r²SCAN+rVV10 predicts that GaN(10-10), initially unterminated, after 2.0 N/nm² were exchanged for 3 Br each (0.99 nm² supercell) (remark: from a provisional projection) has a mean ICOHP in the starting surface of the gallium–nitrogen back bonds that remain intact, surface Ga subsequently bonded to 1 added Br of -6.27 eV and a post-modification mean ICOHP of surviving back bonds to N at surface Ga bonded to 1 added Br of -5.77 eV.